Simulation summary

compound & space group & case & method & remark & result & observed \\
\hline
Ca$_{2}$Pd$_{3}$Si & R$\bar{3}$m & - & HISS & - & electronic DOS in a window of about ±0.4 eV centered on the Fermi energy 0.205 states/eV per atom & - \\
Cr$_{2}$B & - & (010)-oriented film, around 7 Å in thickness & HSEsol & - & theoretical electronic band gap 0.0 eV & - \\
beta-LaYbS$_{3}$ & - & - & DFT (r2SCAN) & - & bulk modulus K 80 GPa & - \\
TiV2Sn & P42/mmc & Nb substituting for Ti, 25% Nb & PBEsol+DMFT & - & maximum long-time d-shell magnetic moment in the paramagnetic phase 0.589 Bohr magnetons; maximum short-time (τ = 0) d-shell moment 2.022 Bohr magnetons & - \\
SrCr$_{2}$P$_{2}$ & I4/mmm & lanthanum dopant on a strontium site, substituted fraction x = 1/5 & DFT-PBEsol & - & electronic DOS in a window of about ±0.4 eV centered on the Fermi energy 0.722 states/eV per atom; total magnetic moment per cell 0.000 Bohr magnetons; highest spin magnetic moment among all atomic sites 1.397 Bohr magnetons & - \\
In2Al4N3P3 & P3m1 & neutral Al vacancy (site 3 of 4), 48-atom cell & r²SCAN+D3(BJ)-ATM & doubtful & total magnetic moment per cell 0.333 Bohr magnetons; highest spin magnetic moment among all atomic sites 0.038 Bohr magnetons & - \\
rock-salt AlN & - & manganese dopant on an aluminum site, substituted fraction x = 1/16 & r²SCAN+rVV10 & - & theoretical largest E$_{g}$ near the Fermi energy 1.620 eV; theoretical E$_{LUMO}$ − E$_{HOMO}$ 0.000 eV & undoped AlN (adamantine, P63mc): band gap 6.2 eV (300 K) \\
ScZn$_{2}$Ga & P4/mmm & germanium dopant on a gallium site, doped with 25% germanium & DFT (r2SCAN) & - & electronic DOS in a window of about ±0.4 eV centered on the Fermi energy 0.424 states/eV per atom & - \\